* cluster of 2 Ni atoms on pristine, unpassivated wurtzite ZnO(10-10), lowest form found, unreacted with the surface: GGA-PBEsol (remark: the same calculation in r2SCAN+rVV10 missed its lab check; the intact adatom is only metastable) per-atom dissociation energy of the supported cluster into isolated adatoms 0.50 eV, dissociation energy for loss of one atom as an isolated adatom 0.99 eV
* cubic CaF₂, diffusion of interstitial B, path: the lowest for long-range travel, charge -1: r²SCAN (remark: a rival form or path lies close; not checked against measurements) activation volume for migration (positive when the barrier increases with pressure) -0.4 Å^3
* nonpolar layered hexagonal Al₀.₇₅Sc₀.₂₅N with its layers held flat and beryllium substituting for 8.33% of the cations and oxygen for 8.33% of the anions, stress-free, one quasi-random Al32Sc12Be4N44O4 cell: r2SCAN+rVV10 CN_eff(Al) 4.4, mean bond length at Al sites 1.945 Å, CN_eff(Be) 3.0, mean bond length at Be sites 1.752 Å, CN_eff(Sc) 4.8, mean bond length at Sc sites 2.102 Å
* hydrogen loss from adsorbed CH₂CHCHC (CH₂CHCHC* → CHCHCHC* + H*) on the Mo/Si-terminated (110) slab of tetragonal MoSi₂: harmonic transition-state theory on r2SCAN+rVV10//rev-vdW-DF2 (remark: the same calculation in rev-vdW-DF2 missed its lab check on barriers) log10 of the forward rate coefficient in s⁻¹ at 200 °C 6.8, log10 of the forward rate coefficient in s⁻¹ at 300 °C 7.9, log10 of the forward rate coefficient in s⁻¹ at 400 °C 8.7, log10 of the backward rate constant in site⁻¹ s⁻¹ at 300 °C and unit coverages 7.8
* cleavage of the Si–O bond in Si(CH₃)(OH)₂-OSiH₃, a molecular model of low-k organosilicate glass, by aqueous HF, 6 further explicit waters, etchant at 1 mol/L, associative path: LC-ωPBE-D3(BJ)/SMD//B3LYP-D4 (remark: this method missed its lab check) ΔG(separated reactants → reactant complex) at 25 °C 22.8 kJ/mol, Gibbs free energy of the first transition state (Si-F bond formation) relative to the separated reactants at 25 °C 65.2 kJ/mol, Gibbs free energy of the intermediate (adduct) relative to the separated reactants at 25 °C 53.6 kJ/mol, ΔG_TS2 (Si-O breaking + H transfer, T = 25 °C, relative to the free reactants) 62.9 kJ/mol, product-complex free energy at 25 °C, referenced to the free reactants 20.1 kJ/mol
* F on O's site in amorphous In-Ga-Zn oxide (In:Ga:Zn = 2:2:1), mean over sites: HSE06 (relaxed in HSE06) + transition-state theory with r2SCAN prefactors (remark: a learned potential made the glass; not checked against measurements; a lower hop is often missed; one hop doesn't show how mobile it is) log10 Γ for the lowest-barrier hop of F to another site, Γ in s⁻¹, q = +1, 100 °C -9.2, log10 Γ for the lowest-barrier hop of F to another site, Γ in s⁻¹, q = +1, 250 °C -2.8, log10 Γ for the lowest-barrier hop of F to another site, Γ in s⁻¹, q = +1, 400 °C 0.8
* SiO₂(101) (α-cristobalite, 4.9 single silanols/nm²), band of the O-H stretch of weakly hydrogen-bonded OH bonded to Si (the 3rd highest in wavenumber of 3 such; one mode per cell) at the reacting site after the step Hf-O-H* + ZrCl4 → Hf-O-ZrCl3* + HCl (earlier: HfCl4 binds at O-H and loses Cl as HCl, then H2O replaces the grafted group's Cl with OH, releasing HCl (three times)), 1.6 nm² cell: GGA-PBEsol (remark: not checked against measurements; the product may have lower forms; rough, from few k-points) IR band intensity per simulation cell (sum over both field directions parallel to the surface) 290 km/mol
* single titanium adatom at a close-packed step of Ag(100): RPBE (remark: the adatom is metastable, as it's lower once it enters or rearranges the surface) ΔE(terrace → step foot) -0.400 eV
* gamma-InSe, Niᵢ defect: r2SCAN+rVV10 nearest-neighbour Ni–Se distance, charge state +1 2.46 Å
* Y/V co-substituted anatase TiO₂ with 1 Y and 1 V on the Ti sublattice per 16 f.u., lowest arrangement found, stress-free, space group P1: r2SCAN+rVV10 (remark: not checked against measurements) oxygen character of the valence-band-edge states 0.97, V contribution to the conduction band minimum 0.75, O contribution to the conduction band minimum 0.15, Ti contribution to the conduction band minimum 0.10
* P on Si's site with added H near the interface of SiO2 on Si(001), 7.8 Å into the Si from interface 1: HSE06 (remark: one site in one model; the passivant doesn't stay bonded at the defect) net spin moment, q = 0 0.00 μB
* ferroelectric orthorhombic (Pca2_1) Hf₀.₅Zr₀.₅O₂(001) sandwiched between short-circuited Si-terminated CoSi₂(001) electrodes, 8 cation planes thick, ordered alloy, fluorite-type CoSi2 strained to fit the film, abrupt single-domain model, polarization counted from cubic fluorite, with 1/2 F added for each outermost cation at its top interface, polarized away from the top interface, at the interface that the polarization points toward: r2SCAN+rVV10 (remark: not checked against measurements; the electrode is strained by up to 5.1%; an electrode reconstructed) surface density of contacts between the film's Zr and the electrode's Si 15.1 per nm², length of the shortest contact between zirconium in the film and silicon in the electrode 2.83 Å, average length of interfacial contacts between Zr atoms of the film and Si atoms of the electrode 2.93 Å
* Co diffusion along the Σ13 (31-40)[0001] symmetric tilt grain boundary in hcp Ru: r²SCAN (remark: this method missed its lab check) substitutional Co energy relative to the most stable Co site there 0.00 eV, ΔE(Co_Ru–V_Ru) vs. the lowest-energy Co configuration there 1.20 eV, energy of the Co interstitial/interstitialcy relative to the lowest-energy Co configuration there 1.31 eV
* hydroxylated (-111) surface of monoclinic HfO₂ with 2.3 terminal and 2.3 bridging OH groups per nm², C atom (in C16H40N4Ta; bonded to N and 3 C) of reacted Ta(NtBu)(NEt2)3 (turned into C16H40N4Ta (with H from the slab, on O)), coverage 0.57 per nm²: r2SCAN ΔSCF on r2SCAN+rVV10 geometries (remark: its lab check passed, but had no case like this; other products may be lower) C 1s binding energy (referenced to the vacuum level of the adsorbate-free surface, calibrated to one measured line) 290.74 eV
* CuAl₂ (I4/mcm, no. 140), P randomly substituted for Al, 6.2 per 100 lattice sites, or 9% of the Al sites: GGA-PBEsol density of states at the Fermi level 0.29 states/(eV atom)
* amorphous multicomponent oxide with In, Ga and Zn cations in a mole ratio of 1:3:6, O atom (bonded to 1 Ga and 3 Zn; 2.76 Å from the defect) at an O vacancy (charge 0; the missing O was bonded to 2 Ga and 1 Zn; nearest metals Ga at 1.0 Å, Ga at 2.0 Å, Zn at 2.4 Å, Zn at 3.1 Å and Zn at 3.6 Å): r²SCAN (remark: not checked against measurements; a learned potential made the glass; with the core hole its sign may differ) ΔEB(O 1s, initial state) with respect to the pristine-film O average 0.11 eV, initial-state O 1s core-level shift (CLS) from the same atom's binding energy in the pristine structure -0.28 eV
* wz-CdS (P6_3mc) with Br substituting on 6.25% of the S sites, 1.2×10²¹ cm⁻³, periodic array of neutral dopants, at the undoped r2SCAN+rVV10 lattice, no spin-orbit coupling: r²SCAN (remark: not checked against measurements) band velocity at the Fermi surface normalized to the undoped band's (corrected for the dopant array's band folding) 0.99, Fermi-surface spectral weight of the unfolded band 96 %, Br band character at EF 3.1 %, projection of the pristine host band onto the atom the dopant replaces, at the Fermi surface 3.4 %
* c-In₂O₃, C_O–Ga_In center, in its lowest form at each charge: HSE06 (remark: the supercell may bias an open shell's anisotropy; not checked against measurements) lowest eigenvalue of the elastic dipole tensor in charge state +3, with the Fermi level at the VBM (positive for lattice expansion) 10.6 eV, middle eigenvalue of the elastic dipole tensor, charge state +3, EF at the valence band maximum (positive for lattice expansion) 15.4 eV, highest elastic dipole principal value for the defect with charge +3, Fermi level at the top of the valence band (expansion positive) 24.9 eV
* an extra Bi atom in amorphous Ni50Zr50, relaxed from the largest voids, mean over sites: PBEsol on r2SCAN geometries (remark: not checked against measurements; a learned potential made the glass) incorporation energy with respect to bulk Bi 0.25 eV, insertion energy at the transition state of the easiest hop, with respect to bulk Bi 1.54 eV
* bare Co(0001), ordered monolayer of the phosphonic acid C10H6F17O3P (R-PO(OH)2 → RPO3H* + ½ H2, R = 1H,1H,2H,2H-perfluorodecyl), 3.81 molecules per nm², 2 per cell: r2SCAN+rVV10 on rev-vdW-DF2 geometries (remark: not checked against measurements; uncertain by about 0.2 μB) adsorbate-induced shift in the spin moment of the FM slab 0.4 μB per molecule
* MoF₆ on O/Mo(321) at an O precoverage of 10.8 atoms/nm², 1.11 nm² cell: r2SCAN+rVV10//rev-vdW-DF2 (remark: the same calculation in rev-vdW-DF2 missed its lab check on clean surfaces; the layer rearranges into a higher form than its reference, and a lower one may exist; it may split as it lands) ΔE_ads (negative for stable adsorption) -2.29 eV
* a single Sb adatom on monolayer MoSe2: transition-state theory on r2SCAN+rVV10 (remark: this method missed its lab check on barriers; only a scale, as the barrier is under 3 kT) hopping rate per path in the easiest direction at 25 °C 2.7e+11 s⁻¹, hopping rate per path in the easiest direction at 100 °C 3.2e+11 s⁻¹, hopping rate per path in the easiest direction at 250 °C 3.8e+11 s⁻¹, hopping rate per path in the easiest direction at 400 °C 4.1e+11 s⁻¹
* low-density amorphous structure of InGaZnO₄ at 5.53 grams per cubic centimetre, O atom (bonded to 1 In, 2 Ga and 1 Zn; 2.48 Å from the defect) at interstitial H (charge +1; as a hydroxyl; nearest metals Zn at 2.4 Å, Ga at 2.7 Å, Zn at 2.8 Å, Ga at 2.8 Å and Zn at 2.9 Å): LAK on r2SCAN geometries (remark: such values missed their lab check; a learned potential made the glass) nuclear quadrupole coupling constant C_Q of ¹⁷O -2.27 MHz
* surface reaction TaCl₅(a) → TaCl₄(a) + Cl(a) on the Si termination of TaSi₂(10-12) in the presence of 11.8 preadsorbed Si atoms per nm², 1.53 nm² cell: r2SCAN+rVV10//rev-vdW-DF2 (remark: the same calculation in rev-vdW-DF2 missed its lab check on clean surfaces' barriers) TS energy vs. gas-phase reactant -1.35 eV, transition-state energy relative to that on the clean surface, both referenced to the gas phase 0.23 eV
* (100) face of MgO with no adsorbed species, one impact of a neutral 15 eV Ar atom, incident along the normal, aimed at a point 0.1 Å from the middle of the widest gap between the top atoms, on a line that passes 1.40 Å from O at the top and 1.45 Å from Mg at the top, slab at 0 K: r2SCAN molecular dynamics (remark: the total energy wasn't well conserved; one trajectory, not a mean) final KE of the retained atoms (t = 230 fs) 4.11 eV, rise in the system's potential energy when the run ends at 230 fs 4.17 eV, E_diss (damping into the surrounding solid, end of the 230 fs run) 2.21 eV
* a C vacancy near the interface of SiO2 on 4H-SiC(1-100), 5.6 Å into the 4H-SiC from interface 1, at a site bonded to 4 Si: TASK (remark: one site in one model; the same calculation in HSE06 missed its lab check) U_eff = E(q+1) + E(q−1) − 2E(q) at q = -1 -0.05 eV
* parallel-stacked bilayer MoGe₂N₄ (AbBcBbA BcCaCcB), sites lettered from the bottom, anions in capitals: HSE06 on r2SCAN+rVV10 geometries (remark: not checked against measurements) computed energy gap 1.27 eV
* the reaction SiH3Cl* → SiH3* + Cl* on Co/Si-terminated CoSi(100) precovered with 3.2 Me-amd per nm², 1.56 nm² cell, Me-amd: N,N'-dimethylacetamidinate: optB88-vdW//rev-vdW-DF2 (remark: the same calculation in rev-vdW-DF2 missed its lab check on clean surfaces' barriers; the layer has a lower arrangement that the search missed; the clean surface's cell may differ in width) transition-state energy relative to that on the clean surface, both referenced to the gas phase 1.15 eV
* Pd2Si (P-62m), Al migration by the vacancy mechanism, on Pd's site, paired with a vacancy of Pd: RPBE on r2SCAN geometries (remark: the same calculation in r2SCAN missed its lab check) activation energy of diffusion at a fixed vacancy concentration 0.85 eV
* amorphous Al₂O₃ surface with OH at an areal density of 7.2 nm⁻², C atom (in a molecule with no bond to the surface; bonded to 3 H and C; one of 2 alike) of intact adsorbed SiMe3(NEt2), coverage 0.90 per nm²: r2SCAN ΔSCF on r2SCAN+rVV10 geometries (remark: not checked against measurements; one small patch, and a learned potential made the glass; the surface is metastable, as it has a lower form) core-level C 1s binding-energy shift (relative to C bonded to 3 H and C in gaseous SiMe3(NEt2)) -0.43 eV, initial-state part of the C 1s shift (relative to C bonded to 3 H and C in gaseous SiMe3(NEt2)) 0.30 eV, final-state (screening) part of the C 1s shift (relative to C bonded to 3 H and C in gaseous SiMe3(NEt2)) -0.73 eV
* a-Ga-Zn-O (cation ratio Ga:Zn = 2:1), Ga atom (bonded to 4 O; 2.62 Å from the defect) at interstitial H (charge +1; as a hydroxyl; nearest metals Ga at 2.4 Å, Ga at 2.6 Å, Zn at 2.6 Å, Ga at 2.6 Å and Zn at 3.2 Å): LAK on r2SCAN geometries (remark: such values missed their lab check; a learned potential made the glass) ⁷¹Ga NMR quadrupolar coupling parameter C_Q 25.6 MHz
* exchange reaction MoO₂I₂(g) + Al(C₂H₅)₃(g) → MoO₂(C₂H₅)I(g) + Al(C₂H₅)₂I(g): ωB97X-D3(BJ) ΔrS(298 K, 1 bar) 11.6 J/(mol K), ZPE contribution to the enthalpy of reaction 1.9 kJ/mol